Crystal  Space group  Case  Method  Result
monoclinic strontium chromate  -  (011) surface, top layer O, then O and Sr, from the bulk band edges  hybrid DFT (HSE06)  ionisation energy 8.3 eV
cubic Zn3Sb4O6F6  I-43m, No. 217  (100) surface, top layer half a layer of O2F2, then 2 Sb, from the bulk band edges  DFT (r2SCAN)  electron affinity (EA) 3.7 eV
orthorhombic SnCdAsP  I2_12_12_1, No. 24  Li-on-Cd substitution (Li_Cd)  hybrid DFT (HSE06)  E(0/-) - E_VBM 0.03 eV; E_CBM - E(0/-) 0.72 eV
diamond (carbon)  -  As-C pair (As_C–C_i)  hybrid DFT (HSE06)  pairing energy (p-type limit, EF = Ev, positive = bound) 0.33 eV; pairing energy (EF = Ev + Eg/2, positive = bound) 2.68 eV; pairing energy (n-type limit, EF = Ec, positive = bound) 5.06 eV; pairing energy (neutral pair from neutral constituents, positive = bound) 5.12 eV
orthorhombic ZrY2S5  Pnma, No. 62  (110) surface, top layer S, then 2 S, from the bulk band edges  hybrid DFT (HSE06)  ionisation energy 6.2 eV
KAl2Br7  P21/c  (001) surface, ending in Al over Br  r²SCAN+rVV10  Al surface-atom displacement along the outward normal, referenced to the slab center -0.88 Å
hexagonal Sn6V6Ho  P6/mmm, No. 191  (0001) surface, top layer half a layer of Sn, then Sn  DFT (r2SCAN)  direction-averaged surface stress (tensile positive) 2.9 N/m
rhombohedral AlSc3O6  R-3, No. 148  (10-11) surface, top layer half a layer of Sc, then O and ScO2, from the bulk band edges  hybrid DFT (HSE06)  ionisation energy 7.4 eV